- Y2SnTe4 [#166]: r²SCAN+rVV10 bulk modulus B 29 GPa
- MgGeSe3 [#6]: HSE06 theoretical minimum vertical gap between the valence and conduction bands 1.60 eV, bandgap calculated with spin–orbit coupling (SOC) 1.54 eV
- Sc3Hf4Ir4Pt3Sb7 [#44]: r2SCAN bulk modulus B 147 GPa
- InAl11O17 [P63/mmc]: r2SCAN bulk modulus B 170 GPa
- Ca3YO4 [#221]: r2SCAN polarised reflectance contrast ΔR at 633 nm 0 points, avg. imaginary dielectric constant from band-to-band transitions (800–2500 nm) 1.0, ⟨σ_abs⟩/V over the 700–1350 nm band for a small sphere in H₂O 48.1 μm² per μm³, ⟨σ_abs⟩/V over the 400–700 nm band for a small sphere in H₂O 14.2 μm² per μm³
- Mo3C2 [Pnnm]: isotropic Eliashberg theory in r²SCAN isotropic Eliashberg Tc 11.0 K; vs lab value: Mo3C2 (complex hexagonal, P63/mmc): superconducting temperature 9 K (transition midpoint, quenched, sensitive to quench severity)
- NaPrSnS3 [#156]: r²SCAN+rVV10 ΔEf -1.50 eV per atom
- ScNb3O6 [R-3]: r2SCAN (remark: without LO-TO splitting) top zone-centre optical mode 766 1/cm